Simulation summary

Calculations on cubic ordered Sr0.5Ca0.5 [Pm-3m] with DFT-r2SCAN yield a volume of 50 Å³/atom.
With r²SCAN+rVV10, we obtain for a neutral vacancy on the yttrium sublattice (VY) in C14 Mg2Y (supercell of 36 atoms, under yttrium-rich conditions) (remark: doubtful: it includes the strain energy of another functional's geometry) a ΔEf of 2.0 eV.
With DFT-PBEsol, we obtain for the (11-20) surface of Si3CGe2 [P3m1] (7.3 Å film) a γ_surf of 0.7 J/m².
Calculations on In substituting for Si in ZrSiC2 [R3m] (1 in 7) with DFT-HSE06 yield a calculated largest eigenvalue gap in the neighborhood of the Fermi level of 1.665 eV and a calculated occupied-unoccupied gap of 0.000 eV.
With WC, we obtain for rhombohedral Tl6TeO6 (0001) [R-3] (film 11.2 angstroms in thickness) (remark: doubtful: it includes the strain energy of another functional's geometry) a γ_surf of 0.3 J/m².
Calculations on a 2D form of monoclinic HfSnSe2Te2 [Pm] (1L) with r²SCAN+D3(BJ) yield a nearest-neighbor distance averaged over all atoms of 2.737 Å, a thickness between the outermost atoms of 3.509 Å, an a-axis lattice constant of 3.828 Å and a lattice parameter b of 6.985 Å.
With DFT-PBEsol, we obtain for a neutral Ta vacancy in Ta6CN2 [P312] (27-atom cell) a mean radial shift ⟨Δr⟩ of the defect's first neighbours (negative if inward) of 0.013 Å and a max. displacement of host atoms of 0.155 Å.
Calculations on orthorhombic ordered Ge0.5Si0.5O2 (010) [Cmmm] (film 12.4 angstroms in thickness) with DFT-r2SCAN yield an electron affinity (EA) of 5.6 eV.
Calculations on a (001)-oriented film of ordered W0.5Mo0.5 (thickness ≈ 9 Å, indexed as {110} in the underlying cubic cell, Ta substituted for the outermost Mo) with DFT-PBE yield a nearest-neighbor distance averaged over all atoms of 2.696 Å, a thickness between the outermost atoms of 6.818 Å and a separation between a replacement atom and the closest atom in the rest of the thin film of 2.750 Å.
Calculations on the (110) surface of NiSiAs [F-43m] (5.9 Å film) with DFT (LDA) yield a γ_surf of 0.8 J/m².
With HSE06+D3(BJ), we obtain for trigonal Be2BiI (11-20) [P3m1] (film 6.2 angstroms in thickness) (remark: doubtful: the cells may differ in a second way, such as a distortion that only some of them made, so their differences needn't come from the stated change) an electron affinity (EA) of 3.8 eV.
With DFT-PBE, we obtain for orthorhombic titanium dioxide (010) [Pnma] (film 5.7 angstroms in thickness) a γ_surf of 0.2 J/m². In experiments on TiO2 (rutile, P42/mnm), the mean surface energy is 2.2 J/m² (calorimetry).
With DFT-PBE, we obtain for cubic potassium hexabromoplatinate(IV) a calculated E_gap of 1.1 eV.
Calculations on rock-salt lutetium nitride (110) (film 10.1 angstroms in thickness) with r²SCAN+rVV10 yield a valence band maximum below the vacuum level of 3.3 eV.
Calculations on a neutral vacancy on the cesium sublattice (VCs) in tetragonal CsKHCl [P4mm] (simulation box of 32 atoms) with DFT-r2SCAN yield a mean radial shift ⟨Δr⟩ of the defect's first neighbours (negative if inward) of 0.201 Å and a max. displacement of host atoms of 0.262 Å.
With PBE+rVV10L, we obtain for trigonal TaSn4S10 [P-3m1] a density of states N(E) averaged over approximately EF ± 0.4 eV of 0.173 states/eV per atom.